{"compound": "4H-SiC", "space_group": "P63mc", "system": "interstitial F, 4H polytype, charge +1, Cs symmetry, atom: the defect's F, with 1 C and 1 Si as neighbours", "method": "r²SCAN", "largest principal self-force constant with all other atoms frozen [eV/Å²]": 39.5, "on-site force constant along the intermediate principal axis (all other atoms fixed) [eV/Å²]": 6.40, "self-force constant along the softest principal axis with the rest of the lattice frozen [eV/Å²]": 1.76}
{"compound": "monoclinic HfO₂", "system": "C_O–Si_Hf, charge +3, at a 3-fold site of O, C1 symmetry, atom: the defect's Si, with 4 O and 1 C as neighbours", "method": "r²SCAN", "largest principal self-force constant with all other atoms frozen [eV/Å²]": 40.8, "on-site force constant along the intermediate principal axis (all other atoms fixed) [eV/Å²]": 29.5, "self-force constant along the softest principal axis with the rest of the lattice frozen [eV/Å²]": 20.8}
{"compound": "α-quartz SiO₂", "system": "Hf_Si–Hᵢ, charge +1, C1 symmetry, atom: the defect's H, with 1 O as neighbours", "method": "r²SCAN", "remark": "further local modes may be missing", "largest principal self-force constant with all other atoms frozen [eV/Å²]": 36.7, "on-site force constant along the intermediate principal axis (all other atoms fixed) [eV/Å²]": 4.85, "self-force constant along the softest principal axis with the rest of the lattice frozen [eV/Å²]": 1.54, "harmonic zero-point energy difference (H minus D) [meV]": 87}
{"compound": "GaN", "system": "Hᵢ–Nᵢ, charge 0, C1 symmetry, atom: the defect's H, with 1 N as neighbours", "method": "r²SCAN", "largest principal self-force constant with all other atoms frozen [eV/Å²]": 37.1, "on-site force constant along the intermediate principal axis (all other atoms fixed) [eV/Å²]": 7.32, "self-force constant along the softest principal axis with the rest of the lattice frozen [eV/Å²]": 4.48, "harmonic zero-point energy difference (H minus D) [meV]": 100}
{"compound": "α-Al2O3", "space_group": "R-3c", "system": "Si on Al's site next to interstitial H, charge -1, C3 symmetry, atom: the defect's H, with 1 Si and 1 Al as neighbours", "method": "r²SCAN", "largest principal self-force constant with all other atoms frozen [eV/Å²]": 29.1, "on-site force constant along the intermediate principal axis (all other atoms fixed) [eV/Å²]": 6.11, "self-force constant along the softest principal axis with the rest of the lattice frozen [eV/Å²]": 6.07, "harmonic zero-point energy difference (H minus D) [meV]": 96}
{"compound": "Si", "system": "Te_Si–Oᵢ, charge 0, Cs symmetry, atom: the defect's O, with 2 Si as neighbours", "method": "r²SCAN", "remark": "a nearby empty level may soften the modes too much", "largest principal self-force constant with all other atoms frozen [eV/Å²]": 60.2, "on-site force constant along the intermediate principal axis (all other atoms fixed) [eV/Å²]": 3.12, "self-force constant along the softest principal axis with the rest of the lattice frozen [eV/Å²]": 1.26}
{"compound": "Ge", "system": "point defect Si_Ge, at the measured lattice, charge 0, Td symmetry, atom: the defect's Si, with 4 Ge as neighbours", "method": "r²SCAN", "largest principal self-force constant with all other atoms frozen [eV/Å²]": 12.5, "on-site force constant along the intermediate principal axis (all other atoms fixed) [eV/Å²]": 12.5, "self-force constant along the softest principal axis with the rest of the lattice frozen [eV/Å²]": 12.5}
{"compound": "InGaZnO₄", "space_group": "P2/m, no. 10", "system": "Mg_Zn–Hᵢ, Ga and Zn ordered in rows, charge +1, C1 symmetry, atom: the defect's H, with 1 O as neighbours", "method": "r²SCAN", "largest principal self-force constant with all other atoms frozen [eV/Å²]": 46.7, "on-site force constant along the intermediate principal axis (all other atoms fixed) [eV/Å²]": 2.61, "self-force constant along the softest principal axis with the rest of the lattice frozen [eV/Å²]": 1.52, "harmonic zero-point energy difference (H minus D) [meV]": 88}
{"compound": "InP", "system": "N_P–V_P, charge +3, Cs symmetry, atom: the defect's N, with 4 In as neighbours", "method": "r²SCAN", "largest principal self-force constant with all other atoms frozen [eV/Å²]": 12.3, "on-site force constant along the intermediate principal axis (all other atoms fixed) [eV/Å²]": 9.33, "self-force constant along the softest principal axis with the rest of the lattice frozen [eV/Å²]": 7.56}
{"compound": "β-Si₃N₄", "system": "V_Si–Oᵢ, charge -3, Cs symmetry, atom: the defect's O, with 1 N as neighbours", "method": "r²SCAN", "remark": "the defect has a further local mode, which wasn't calculated", "largest principal self-force constant with all other atoms frozen [eV/Å²]": 37.5, "on-site force constant along the intermediate principal axis (all other atoms fixed) [eV/Å²]": 4.87, "self-force constant along the softest principal axis with the rest of the lattice frozen [eV/Å²]": 1.97}
{"compound": "ordered Hf₀.₅Zr₀.₅O₂", "space_group": "Pc, no. 7", "system": "C_O–Hᵢ, polar orthorhombic phase, Hf and Zr in alternate (001) planes, charge +1, at a 3-fold site of O, C1 symmetry, atom: the defect's H, with 1 C and 1 Hf as neighbours", "method": "r²SCAN", "remark": "the structure may be metastable in r2SCAN", "largest principal self-force constant with all other atoms frozen [eV/Å²]": 32.2, "on-site force constant along the intermediate principal axis (all other atoms fixed) [eV/Å²]": 5.27, "self-force constant along the softest principal axis with the rest of the lattice frozen [eV/Å²]": 2.54, "harmonic zero-point energy difference (H minus D) [meV]": 88}
{"compound": "beta-Ga₂O₃", "system": "C_O–N_O, charge +3, at a 3-fold site of O, C1 symmetry, atom: the defect's C, with 1 N, 1 O and 1 Ga as neighbours", "method": "r²SCAN", "remark": "the structure may be metastable in r2SCAN", "largest principal self-force constant with all other atoms frozen [eV/Å²]": 61.1, "on-site force constant along the intermediate principal axis (all other atoms fixed) [eV/Å²]": 33.7, "self-force constant along the softest principal axis with the rest of the lattice frozen [eV/Å²]": 12.6}